At the r²SCAN+rVV10 level, an m-Hf0.5Zr0.5O2 (011) slab in vacuum (P21/c, 8 cation layers) (Hf and Zr in alternate planes, with 2 H2O taken up on each face per 38 Å² cell) (remark: not checked against measurements; sensitive to the arrangement of H) shows an average bond length of OH bonded to 3 cations on the surface with the lower vacuum level of 2.27 angstrom and a mean QTAIM charge of OH bonded to 3 cations at the surface with the lower vacuum energy level of -0.70 e.